Computed values

At the RPBE level, a Hf adatom on Ru(101̄0) (remark: the same calculation in r2SCAN+rVV10 missed its lab check on barriers; the program warned about an electronic state; the slab's magnetism may be an artefact) shows a minimum activation energy for surface diffusion by hopping of 0.073 eV and an activation energy for adatom hopping in the second easiest direction of 1.154 eV.